Simulation summary

low-density amorphous InGaZnO4 (4.75 g/cm³), Ga atom (bonded to 4 O at 1.83 to 1.89 Å), non-defective cell, melt-quench realization 4 by LAK on r2SCAN geometries (remark: such values missed their lab check; a learned potential made the glass) => gallium-71 quadrupolar coupling C_Q 14.9 MHz
amorphous Ga2O3, Ga atom (bonded to 5 O; to 6 O without the defect; 3.34 Å from the defect) at interstitial H (charge +1; as a hydroxyl; nearest metals Ga at 2.4 Å, Ga at 2.5 Å, Ga at 2.8 Å, Ga at 3.3 Å and Ga at 3.3 Å) by LAK on r2SCAN geometries (remark: such values missed their lab check; a learned potential made the glass; includes a lasting rearrangement of the glass) => gallium-71 quadrupolar coupling C_Q 20.6 MHz